{"compound": "Ti2CTe2", "space_group": "P-3m1", "method": "r2SCAN+rVV10", "mean Bader charge (Ti) [e]": 1.57, "mean Bader charge (C) [e]": -2.05, "mean Bader charge (Te) [e]": -0.55}
{"compound": "C19H15NOS2", "space_group": "P21", "method": "r2SCAN+rVV10", "mean Bader charge (C) [e]": 0.05, "mean Bader charge (H) [e]": 0.10, "mean Bader charge (O) [e]": -1.27, "mean Bader charge (N) [e]": -1.35, "mean Bader charge (S) [e]": 0.13}
{"compound": "Sc3AgRb2F12", "space_group": "R-3m", "method": "DFT (r2SCAN)", "mean Bader charge (Rb) [e]": 0.94, "mean Bader charge (Ag) [e]": 0.80, "mean Bader charge (Sc) [e]": 2.25, "mean Bader charge (F) [e]": -0.79}
{"compound": "TcUS3", "space_group": "Pnma", "method": "DFT (r2SCAN)", "mean Bader charge (U) [e]": 2.04, "mean Bader charge (Tc) [e]": 0.88, "mean Bader charge (S) [e]": -0.97}
{"compound": "Re3HS4", "space_group": "C2/m", "method": "DFT (r2SCAN)", "mean Bader charge (Re) [e]": 0.98, "mean Bader charge (H) [e]": -0.39, "mean Bader charge (S) [e]": -0.63}
{"compound": "Ca3Ga2Si3O12", "space_group": "Ia-3d", "method": "DFT (r2SCAN)", "mean Bader charge (Ca) [e]": 1.61, "mean Bader charge (Ga) [e]": 2.07, "mean Bader charge (Si) [e]": 3.30, "mean Bader charge (O) [e]": -1.57}
{"compound": "C15H11NOS2", "space_group": "P-1", "method": "r2SCAN+rVV10", "mean Bader charge (C) [e]": 0.09, "mean Bader charge (H) [e]": 0.06, "mean Bader charge (O) [e]": -1.18, "mean Bader charge (N) [e]": -1.25, "mean Bader charge (S) [e]": 0.22}
{"compound": "AlCe3", "space_group": "Pm-3m", "method": "DFT (r2SCAN)", "mean Bader charge (Ce) [e]": 0.44, "mean Bader charge (Al) [e]": -1.33}
{"compound": "TaZr3", "space_group": "Pmmn", "method": "DFT (r2SCAN)", "mean Bader charge (Zr) [e]": 0.58, "mean Bader charge (Ta) [e]": -1.75}
{"compound": "ordered WTe1.5Se0.5", "space_group": "P-6m2", "method": "r2SCAN+rVV10", "mean Bader charge (W) [e]": 0.83, "mean Bader charge (Te) [e]": -0.35, "mean Bader charge (Se) [e]": -0.62}
{"compound": "VPu6O12", "space_group": "P-1", "method": "r2SCAN+U", "mean Bader charge (Pu) [e]": 2.29, "mean Bader charge (V) [e]": 1.96, "mean Bader charge (O) [e]": -1.31}
{"compound": "Fe2Ba2OS2F2", "space_group": "I4/mmm", "method": "DFT (r2SCAN)", "mean Bader charge (Ba) [e]": 1.60, "mean Bader charge (Fe) [e]": 1.20, "mean Bader charge (O) [e]": -1.35, "mean Bader charge (S) [e]": -1.28, "mean Bader charge (F) [e]": -0.85}
{"compound": "ThSi2-type plutonium disilicide", "method": "DFT (r2SCAN)", "mean Bader charge (Pu) [e]": 1.22, "mean Bader charge (Si) [e]": -0.61}
{"compound": "PdAl6Si2", "space_group": "P-62m", "method": "DFT (r2SCAN)", "mean Bader charge (Pd) [e]": -3.86, "mean Bader charge (Al) [e]": 1.50, "mean Bader charge (Si) [e]": -2.57}
{"compound": "VCrLi2O4", "space_group": "P2/m", "method": "r2SCAN+U", "mean Bader charge (Li) [e]": 0.90, "mean Bader charge (Cr) [e]": 1.81, "mean Bader charge (V) [e]": 1.90, "mean Bader charge (O) [e]": -1.38}
{"compound": "CaMnO(BO3)", "space_group": "Pnma", "method": "r2SCAN+U", "mean Bader charge (Ca) [e]": 1.63, "mean Bader charge (Mn) [e]": 1.84, "mean Bader charge (B) [e]": 2.41, "mean Bader charge (O) [e]": -1.47}